Task: estimate the r2SCAN ΔSCF on r2SCAN+rVV10 geometries result for a surface Rh atom (bonded to 9 Rh, and to Cl and Ti of the adsorbate; 0.1 Å above the adsorbate-free surface's top heavy atom; one of 2 alike) beside the adsorbed product of the step TiCl3* → TiCl2* + Cl* (earlier: TiCl4 dissociates at its bond to Cl) on uncovered (111) face of rhodium (coverage 1.01 per nm²) (remark: its lab check passed, but had no case like this; the product may have lower forms).
Answer: binding energy of the Rh 3d5/2 photoemission line (zero at the Fermi level, calibrated using one measured line) 306.94 eV, XPS chemical shift of Rh 3d5/2 from the substrate component -0.28 eV, Rh 3d5/2 CLS in the initial-state approximation, relative to the substrate peak -0.34 eV and Rh 3d5/2 core-level shift from the substrate line (final-state part only) 0.06 eV